DFT results

La2NiPt3Sn4 [P-4m2]
functional: r²SCAN
optical reflectivity R at 450 nm: 38 %
optical reflectivity R at 550 nm: 52 %
optical reflectivity R at 633 nm: 50 %
optical reflectivity R at 650 nm: 51 %

CaZn2P2 [P-3m1]
functional: r²SCAN
VB1–VB2 splitting: 0.00 eV

Sc2Mn2Ge2C [C2/m]
functional: r²SCAN
Mn quadrupolar coupling magnitude: 39.9 MHz
highest ν_NQR(Mn): 11.9 MHz
Ge-site Vzz: 7.82 ×10²¹ V/m²
asymmetry parameter of the electric field gradient at Ge: 0.02
Ge quadrupolar coupling magnitude: 37.0 MHz
highest ν_NQR(Ge): 6.17 MHz

Sc2RuGa [P4/mmm]
functional: r²SCAN
formation energy from the elements: -0.7 eV per atom

alpha-SrCr2O4
functional: HSE
magnitude of the largest Cr magnetic moment within atomic spheres: 2.44 Bohr magnetons

BaMg2Au3 [Cmcm]
functional: r²SCAN
density of states at the Fermi level: 0.43 per eV per atom

C14H14N4O7 [P21]
functional: r²SCAN+rVV10
shortest H–N bond length: 1.01 Å
shortest C–H bond length: 1.08 Å
shortest C–O bond length: 1.21 Å
shortest O–N bond length: 1.21 Å
shortest C–N bond length: 1.35 Å
nearest-neighbour spacing d(C–C): 1.37 Å

SrLaRu2Si2 [P4mm]
functional: r²SCAN
K0: 48 GPa

La6PtSe5 [C2/m]
functional: r²SCAN+rVV10
CIELAB lightness: 49
color coordinate a*: 22
CIELAB b* (+ yellow, − blue): -5
chroma in the CIE L*a*b* colour space: 22

FrPtP [P21/c]
functional: HSE
theoretical energy gap including spin-orbit interaction: 0.00 eV

SrCu3S3 [P63/m]
functional: r²SCAN
CIELAB lightness: 40
color coordinate a*: 3
CIELAB b* (+ yellow, − blue): -11
chroma in the CIE L*a*b* colour space: 11

CaCoNiP2 [I-4m2]
functional: r²SCAN
V/N: 14 A^3/atom

half-Heusler TiIrSb [F-43m]
functional: r²SCAN shifted to the HSE06 gap
589 nm absorption coefficient due to k-conserving transitions: 0.00 per μm
ideal solar cell efficiency for a 0.5 μm thick absorber with direct absorption only: 7.1 %

LaPrZr2O7 [Imma]
functional: HSE
remark: 4f levels left out
theoretical smallest direct gap: 5.46 eV

Pd7Cu4Au [P-3m1]
functional: r²SCAN
optical reflectivity R at 450 nm: 54 %
optical reflectivity R at 550 nm: 60 %
optical reflectivity R at 633 nm: 64 %
optical reflectivity R at 650 nm: 65 %

HfCu2Ag [Fm-3m]
functional: r²SCAN
optical reflectivity R at 450 nm: 36 %
optical reflectivity R at 550 nm: 39 %
optical reflectivity R at 633 nm: 64 %
optical reflectivity R at 650 nm: 64 %

Nb2Cu3Al [P63/mmc]
functional: r²SCAN
magnetic polarization J: 0.24 T
spin polarization at the Fermi level: -53 %

Ba3Y(BO3)3 [R-3]
functional: r²SCAN
effective mass of electrons: 1.50 m_e

Sc6N5 [C2/m]
functional: r²SCAN
density of states at the Fermi level: 0.20 per eV per atom

Sc4Zn [I4/mmm]
functional: r²SCAN
number of electrons in occupied 3d states per Sc atom: 1.9
EF-referenced center of mass of the occupied Sc 3d partial DOS: -0.96 eV
number of electrons in occupied 3d states per Zn atom: 9.9
EF-referenced center of mass of the occupied Zn 3d partial DOS: -7.15 eV

ZrRh2Pd [P4/mmm]
functional: r²SCAN
absorptive part ε2 of the interband dielectric function averaged from 800 to 2500 nm: 33

SnSbO4 [I41md]
functional: r²SCAN
density of states at the Fermi level: 0.10 per eV per atom

CaPdSi [Pnma]
functional: r²SCAN
real part of the dielectric function at 633 nm: -4.1
ε″(633 nm): 7.7

MnPt3Ga [C2/c]
functional: r²SCAN
absolute value of the spin moment μS at the Mn site (SOC included): 3.91 Bohr magnetons

SbAs3 [Pmmn], 121Sb Mössbauer spectroscopy
functional: r²SCAN
antimony isomer shift referenced to InSb: -3.03 mm/s
nuclear quadrupole coupling constant of antimony: 3.65 mm/s
Sb-site Vzz: -8.32 ×10²¹ V/m²
asymmetry parameter of the electric field gradient at Sb: 0.13

Cs2B12H12 [Fm-3]
functional: r²SCAN
Bader volume averaged over Cs sites: 37.5 Å^3
Bader volume averaged over B sites: 6.7 Å^3
Bader volume averaged over H sites: 11.7 Å^3

CsCu3Zn2V2O10Cl [C2]
functional: r²SCAN
shortest V–O bond length: 1.67 Å
shortest Cu–O bond length: 1.86 Å
shortest Zn–O bond length: 1.93 Å
shortest Cu–Cl bond length: 2.73 Å
shortest Cs–O bond length: 3.60 Å

AgNbF6 [C2/m]
functional: r²SCAN
formation energy from the elements: -2.9 eV per atom

CuGaAlO4 [P4122]
functional: r²SCAN+U
number of electrons in occupied 3d states per Cu atom: 9.2
VBM-referenced center of mass of the occupied Cu 3d partial DOS: -3.38 eV
number of electrons in occupied 4s states per Ga atom: 0.5
VBM-referenced center of mass of the occupied Ga 4s partial DOS: -6.59 eV
number of electrons in occupied 4p states per Ga atom: 0.8
VBM-referenced center of mass of the occupied Ga 4p partial DOS: -4.49 eV

Ta2NbSb [P42/mmc]
functional: r²SCAN
N(EF) including spin-orbit coupling: 0.28 per eV per atom

ZrNbZn4 [F-43m]
functional: r²SCAN
plasma frequency ωp: 2.52 eV
RMS Fermi velocity: 2.72 ×10⁵ m/s
ρ0 × λ: 23.2 ×10⁻¹⁶ Ω m²

PuO2(SO4) [P21/c]
functional: r²SCAN+U
Bader volume averaged over Pu sites: 14.8 Å^3
Bader volume averaged over S sites: 3.5 Å^3
Bader volume averaged over O sites: 16.3 Å^3